First-principles data

| crystal | case | method | remark | O 1s binding energy shift without final-state effects, relative to the O average in the defect-free film [eV] | change in the atom's initial-state O 1s binding energy on introducing the defect [eV] |
|---|---|---|---|---|---|
| a-InGaZnO4 at a low density of 4.75 g/cm³ | O atom (bonded to 1 Ga and 2 Zn; 2.66 Å from the defect) at an O vacancy holding one H (charge +1; as H on metal; the missing O was bonded to 1 In and 3 Zn; nearest metals Zn at 1.9 Å, In at 1.9 Å, Zn at 2.0 Å, Zn at 3.1 Å and Zn at 3.2 Å) | r2SCAN meta-GGA | not checked against measurements; a learned potential made the glass; without the cell's charged background, about 0.2 eV higher per unit of positive charge; with the core hole its sign may differ | 0.05 | 0.28 |